DFT results

gas-phase reaction AlH2Cl → AlHCl + H by ωB97M(2)//PBE0-D3(BJ) (remark: not checked against measurements) → molar enthalpy of reaction at 298 K 352.7 kJ mol⁻¹
tetragonal As1 Nb1 [I4_1md], freestanding NW (wire axis ∥ [110], D = 0.43 nm), Nb2As2 per period, 4 atoms in total by RPBE on rescaled r2SCAN geometries (remark: this method missed its lab check on elements' work functions) → Φ 4.34 eV
hexagonal Zr [P6_3/mmc], O–vacancy complex, O at a site neighboring 5 Zr by r2SCAN → shortest O-Zr interatomic distance 2.20 Å, separation between O and the nearest non-vacant Zr site of the ideal lattice 2.17 Å, shortest O–V_Zr distance 2.4 Å
In-Ga-Zn oxide (amorphous, 1:3:6 metal atomic ratio), Zn atom (bonded to 4 O; 2.65 Å from the defect) at interstitial H (charge -1; as a hydroxyl; nearest metals Ga at 2.4 Å, Zn at 2.6 Å, In at 2.7 Å, In at 2.7 Å and Zn at 3.0 Å) by r2SCAN (remark: not checked against measurements; a learned potential made the glass; metals trap two of the electrons, and in HSE06 such forms are almost never as stable as charge +1; without the cell's charged background, about 0.2 eV higher per unit of positive charge; with the core hole its sign may differ) → initial-state zinc 1s core-electron binding energy minus its mean value in the film without defects 0.12 eV, ΔEB(Zn 1s, initial state) with respect to the same site in the defect-free cell 0.09 eV
CH2NH2 adsorbed on Co/Si-terminated CoSi(100) by rev-vdW-DF2 → shortest adsorbate-to-substrate C–Si bond distance 1.95 Å, shortest adsorbate-to-substrate N–Co bond distance 2.02 Å, C–H bond length in the adsorbate 1.10 Å, C–N bond length in the adsorbate 1.50 Å, N–H bond length in the adsorbate 1.02 Å
In-Ga-Zn oxide (amorphous, 1:1:4 metal atomic ratio), Ga atom (neighbours O at 1.83, 1.85, 1.85 and 1.87 Å; nearest metal In at 2.86 Å; 3.19 Å from the defect) at interstitial H (charge 0; as H on metal; nearest metals Zn at 1.7 Å, Zn at 1.8 Å, Ga at 3.1 Å, Ga at 3.2 Å and Zn at 3.7 Å) by LAK on r2SCAN geometries (remark: a learned potential made the glass; the structure isn't a minimum in HSE06; this form is never the stable one in HSE06) → s contribution to the local spin moment in the PAW sphere -0.003 electrons, atomic p spin population (PAW sphere) -0.003 electrons, net spin of d character in the atom's projector augmented-wave sphere 0.003 electrons
carbon at a Σ7 (321)[-111] symmetrical tilt grain boundary in body-centered cubic molybdenum, interstitial, 1.08 solute atoms/nm² by r2SCAN → nearest-neighbor C-Mo distance (shortest) 2.08 Å, Bader charge of the C solute -1.47 e, change in grain boundary normal expansion with respect to the clean boundary 0.04 Å
layered hexagonal AlN alloyed with Mg and Ta (4.17% and 2.08% of the cation sublattice, respectively), flat layers imposed, cell and ions relaxed to zero stress, single Al45Mg2TaN48 SQS cell by r2SCAN+rVV10 (remark: not checked against measurements) → lattice parameter a 3.307 Å, lattice constant c 4.154 Å
orthorhombic Si2 Zr1 [Cmcm], substitutional Ni impurity at the Si site (Ni_Si), 4c silicon site, first neighbor another silicon atom 2.39 Å away by r2SCAN (remark: not checked against measurements) → relative formation energy of Ni (most stable site = 0) under extreme Zr-rich conditions, at which a native defect forms at no energy cost 0.00 eV, relative formation energy of Ni (most stable site = 0) under extreme Si-rich conditions, at which a native defect forms at no energy cost 1.34 eV, E_f − E_f,min for Ni sites at mid-range chemical potentials 0.00 eV
free-OH-terminated a-SiO2 with 0.7 HF/nm² adsorbed (rearranged structure), 1.45 nm² surface cell by HSE06//r2SCAN+rVV10 (remark: a rebuilt layer, which a real surface needn't reach; one patch of a glass that a learned potential made) → vacuum level shift relative to the unmodified surface, referenced to the electrostatic potential deep in the slab 0.44 eV
dissociative electron attachment to gas-phase SiHCl2Br yielding Cl⁻ and SiHClBr by CCSD(T)//ωB97X-D3(BJ) (remark: not checked against measurements) → reaction threshold energy from thermochemistry at 0 K 1.15 eV
OH⁺ + Sb(OH)2 + 2e⁻ fragmentation channel of gas-phase Sb(OH)3 under electron impact by ωB97M-V//ωB97X-D3(BJ) (remark: not checked against measurements) → reaction threshold energy from thermochemistry at 0 K 16.79 eV
decomposition step of surface-bound cyclic CCCH2CH2CCHCHCH2 to cyclic CCCH2CHCCHCHCH2 plus adsorbed H on Rh(211) by rev-vdW-DF2 → C-H bond length in the transition state (breaking bond) 1.59 Å, modulus of the imaginary harmonic frequency of the transition structure on a rigid slab 827 cm⁻¹, q_Bader(ads) at the TS -0.57 e, E_ZPE(TS) − E_ZPE(IS) -0.14 eV
unsaturated bond on a Si atom bonded to three other Si atoms, close to the interface of Al2O3 on Si(001), 0.9 Å into the Si from interface 1, the upper (001) face of Si against Al2O3, total charge 0, reaction: Si• + HF → Si-F + H by RPBE (remark: one path at one site in one model; the released atom ends up bonded, not free; more than one step, with one saddle converged; not checked against measurements) → energy of the transition state with respect to the neutral dangling bond plus free HF 0.71 eV
formation of AlH3* and N(CH3)3* from AlH3(N(CH3)3)* on the (111)-oriented Ni surface by rev-vdW-DF2 (remark: this method puts whole depositions too far uphill) → energy of reaction with all species adsorbed separately 0.74 eV
hydrogenated amorphous SiC with 42 atomic percent hydrogen (simulated as Si40C44H60), reaction Si-H + H2 → Si-H + H2 of one molecule with one Si-H bond, cleavage of one 1.5 Å bond chosen for a low-lying product, between an attacked Si bonded to 1 H and 3 C and a leaving H bonded to 1 Si by r2SCAN+rVV10 (remark: the glass is a bond-switching model) → zero-point contribution to the precursor-state energy (referenced to the gas-phase molecule and pristine glass) 0.06 eV
gaseous RuCl2Br2⁺, doublet, cation of: dibromodichlororuthenium by r2SCAN-D4//ωB97X-D3(BJ) → quartet–doublet electronic energy gap (EQ − ED) 0.14 eV
amorphous InGaZnO4, O atom (bonded to 3 In and 1 Ga; 3.26 Å from the defect) at an O vacancy (charge 0; the missing O was bonded to 3 In and 1 Ga; nearest metals In at 1.9 Å, In at 2.0 Å, In at 2.5 Å, Ga at 2.5 Å and Ga at 2.9 Å) by LAK on r2SCAN geometries (remark: such values missed their lab check; a learned potential made the glass) → ¹⁷O quadrupolar coupling constant C_Q 2.05 MHz
H/Si0.5Ge0.5(100)-(2×1) at a coverage of one H on each dimer atom, etch step H2O2(g) → H2O (near the surface, with no covalent bond to it) + O (on the site's neighbour Si and a further Ge), with the surface's Si-Ge parted (the first reaction of H2O2 near the Si-Si back bond of (*Ge)(*GeH)(*Si)SiH), at a site with one Si that starts bonded to Si at 2.36, Si at 2.36, Si at 2.39 and Ge at 2.41 Å, 1.22 nm² cell by r2SCAN+rVV10 (remark: not checked against measurements; one random arrangement of the alloy) → E_ads of the reactant (negative if bound) -0.31 eV, energy of the product state with respect to the non-interacting reactants -4.24 eV
In-Ga-Zn oxide (amorphous, 5:1:3 metal atomic ratio), In atom (with a share of the trapped electrons; neighbours O at 2.12, 2.27, 2.29, 2.34 and 2.36 Å; nearest metal Zn at 2.84 Å; 2.01 Å from the defect) at an O vacancy (charge 0; the missing O was bonded to 3 In; nearest metals In at 2.0 Å, Zn at 2.2 Å, In at 2.4 Å, In at 2.5 Å and In at 2.9 Å) by HSE06 on r2SCAN geometries (remark: such values missed their lab check, which had only other elements; a learned potential made the glass; the structure isn't a minimum in HSE06; it may ionize in a larger cell) → ¹¹⁵In NMR quadrupolar coupling parameter C_Q -189 MHz, EFG asymmetry parameter η 0.74
reaction IrH(PF3)4(g) + 6 H2(g) + 11/3 NH3(g) → Ir(s) + 11/6 N2(g) + 4 PH3(g) + 12 HF(g) by optB88-vdW//rev-vdW-DF2 (remark: this method missed its lab check, putting depositions too far uphill) → ΔE_elec of reaction 10.98 eV, Gibbs free energy change at 200 °C for gaseous reactants and products each at 1 bar 4.99 eV, Gibbs free energy change at 300 °C for gaseous reactants and products each at 1 bar 3.82 eV, Gibbs free energy change at 400 °C for gaseous reactants and products each at 1 bar 2.66 eV
Sc-doped tetragonal (P42/nmc) HfO2 with Sc on 6.25% of cation sites and compensating vacancies on 1.56% of O sites, Hf30Sc2O63 SQS supercell, one configuration, matched to the polar phase's (111) plane at +3% biaxial strain, own lowest-energy orientation by PBEsol (remark: not checked against measurements; the tetragonal cell is distorted, and is tetragonal only on average) → smallest of the three pseudocubic lattice parameters 5.092 Å, intermediate pseudocubic lattice parameter 5.100 Å, longest pseudocubic lattice parameter 5.215 Å
gas-phase dissociative electron attachment e⁻ + BMe2(OSiH3) → BMe(OSiH3) + CH3⁻ by r2SCAN-D4//ωB97X-D3(BJ) (remark: not checked against measurements) → reaction threshold energy from thermochemistry at 0 K 4.16 eV
reaction Ti(CH3CH(CH2)CH3)Br3* + H* → TiBr3* + CH3CH(CH3)CH3* on Al-terminated γ-TiAl(110) by r2SCAN+rVV10//rev-vdW-DF2 (remark: the same calculation in rev-vdW-DF2 missed its lab check; a much lower path may exist; the slab's lower magnetic state isn't used) → Ea relative to separately adsorbed reactants 1.34 eV
a free-standing (111) film of 5 cation layers cut from polar orthorhombic (Pca21) Hf0.5Zr0.5O2, polar axis c, Hf and Zr in alternate planes, 1×2 cell, with 3 × (OH⁻ added on the positive face and H⁺ added on the negative face) per 91 Å² cell by r2SCAN+rVV10 (remark: not checked against measurements; sensitive to the arrangement of H) → E_vac(P+ face) − E_vac(P− face) 0.79 eV, ΔIP vs. bare film (bulk VBM reference, mean of both surfaces) -1.10 eV
gaseous MoO2EtCl, name: chloro(ethyl)dioxomolybdenum by ωB97X-D3(BJ) → zero-point energy correction 1.990 eV
amorphous Al2O3 film surface with an areal OH density of 7.2/nm², MoO2Cl2 adsorbed on a full inhibitor layer of butanoic acid (bound by nPrCOOH + OH* → C4H7O2* + H2O; 4.5 per nm²), 1.11 nm² supercell by r2SCAN+rVV10 (remark: not checked against measurements; one patch of a glass that a learned potential made; the slab has a lower form) → molecular adsorption energy (negative if bound) -0.48 eV
the gas-phase dissociative ionization e⁻ + IO2 → IO⁺ + O + 2 e⁻ by PBE0-D3(BJ)//ωB97X-D3(BJ) (remark: not checked against measurements) → reaction threshold energy from thermochemistry at 0 K 12.07 eV
Co(C2H4)Cl* fragmentation step giving CoCl* + C2H4* on an Co(0001) slab by rev-vdW-DF2 (remark: this method puts whole depositions too far uphill) → energy of reaction with all species adsorbed separately 0.28 eV
interstitial oxygen near the interface between amorphous HfO2 and the underlying amorphous InGaZnO4, 0.5 Å into the amorphous HfO2 from interface 1, bonded to 1 Hf + 1 O + 1 Zn at charge 0, bonded to 1 Hf + 1 In + 1 Zn at charge -2 by HSE06 (remark: one site in one model; shallow levels aren't counted; includes a wider rearrangement of the stack; its depth differs with its charge) → lowest-formation-energy charge state with the Fermi level at the valence band edge of amorphous InGaZnO4 0.00 e, defect charge state with the Fermi level at the conduction band edge of amorphous InGaZnO4 -2 e
Br⁻ formation from gas-phase WBr6⁻ by neutral loss of WBr5 by ωB97M-V//ωB97X-D3(BJ) (remark: not checked against measurements; far from the other functionals) → 0 K dissociation energy 2.30 eV
the reaction RhCl(CO)2* + SiCl3* → Rh(CO)2* + SiCl4* on Si-terminated MnP-type RhSi(011) (axes b < a < c) by harmonic transition-state theory on RPBE//rev-vdW-DF2 (remark: the path may rise further; only an estimate, as no saddle converged) → log10 k_fwd (s⁻¹ per site, unit coverages) at 200 °C 9.7, log10 k_fwd (s⁻¹ per site, unit coverages) at 300 °C 10.4, log10 k_fwd (s⁻¹ per site, unit coverages) at 400 °C 10.8, log10 of the reverse reaction rate per site in s⁻¹ at unit coverages and 300 °C 9.0